First-principles data

At the PBEsol level, Mg2H2GeO5 (Imm2, No. 44) (using the Mg2H2SiO5 cell parameters) shows a calculated electronic band gap of 3.88 eV.
At the PBEsol level, BiRbO2 (R-3m, No. 166) shows an average electron effective mass of 0.33 m_e.
According to PBEsol, ReSTe (P-6m2, No. 187) has a density of states within about 0.2 eV of the Fermi energy of 0.849 states/eV per atom.
According to PBEsol, AlZnPt (F-43m, No. 216) has a density of states within about 0.2 eV of the Fermi energy of 0.393 states/eV per atom and an average band velocity magnitude at E_F of 9.754 10⁵ m/s.
According to r²SCAN, B2 TiRu (Pm-3m, No. 221) has a density of states within about 0.2 eV of the Fermi energy of 0.222 states/eV per atom, an average band velocity magnitude at E_F of 7.463 10⁵ m/s, a G_VRH of 118.8 GPa, a modulus of elasticity (Hill average) of 304.2 GPa, an elastic stiffness c11 of 456.5 GPa and an elastic stiffness c12 of 117.8 GPa.
According to GFN1-xTB (tight binding), InGaN2 (P3m1) (-1.2% uniaxial strain along [0001]) (remark: without LO-TO splitting) has a maximum zone-center phonon frequency (no LO-TO splitting) of 473 cm-1.
At the r²SCAN level, NiPt3Ti4Ge4 (R3m, No. 160) ((0001) biaxial strain, ε = -1.5%) (remark: doubtful) shows an average electron effective mass of 2.19 m_e.
According to PBE, perovskite-type Rh3LuB has a density of states within about 0.2 eV of the Fermi energy of 0.696 states/eV per atom, an orientationally averaged unscreened plasma frequency of 3.644 eV and a direction-averaged ρλ of 12.25 10⁻¹⁶ Ω m².